First-principles data

1. MgCoFe4O8 (space group R3m): r2SCAN+U crystal density 4.85 g/cm3, energy relative to the most stable decomposition products 11 meV per atom
2. monoclinic MnO(SeO₄) (space group C2/c): r2SCAN+U volume 12.0 Å3/atom